At the ωB97M(2) with measured sublimation enthalpies level, the reaction MoO2Cl2(g) + 3 SiH4(g) → Mo(s) + SiCl2(g) + 2 SiO(g) + 6 H2(g) (remark: the same calculation in ωB97M-V missed its lab check) shows an enthalpy of reaction at 298 K of 2.22 eV.

At the CCSD(T) with measured sublimation enthalpies level, the reaction Ru(acac)2(CO)2(g) + 3 HCHO(g) → Ru(s) + 3 C2H2(g) + 9 CO(g) + 7 H2(g) (acac: acetylacetonate) shows an enthalpy of reaction at 298 K of 11.40 eV.